rev-vdW-DF2 gives MgLa3Al2 in P4/mmm a density of states within about 0.2 eV of the Fermi level of 0.827 states/eV per atom.